| compound | space group | case | theory | ΔEf [eV atom⁻¹] |
|---|---|---|---|---|
| VTiSSe3 | Pm | - | PBE+D3(BJ) | -0.96 |
| tungsten diphosphide (WP2) | Pa-3 | - | DFT-PBE | 0.37 |
| InGaAlP3 | Cm | Cm order with 57% unlike pairs | DFT-PBE | -0.41 |
| europium disilicide (EuSi2) | P4132 | - | DFT-PBEsol | -0.50 |